Calculated properties

| Crystal | Space group | Case | Method | Remark | Result |
|---|---|---|---|---|---|
| Sc3CoRuNi | I4/mmm | - | mBEEF | doubtful: a missing or small moment may come from starting with too little spin, or none | cell volume per atom 16 Å³ per atom |
| trigonal V$_{3}$PtS$_{3}$Se$_{5}$ | P3m1 | on the lattice of Sn3PtS3Se5 | hybrid DFT (HSE06) | - | net magnetic moment μ 0.3 Bohr magnetons per atom |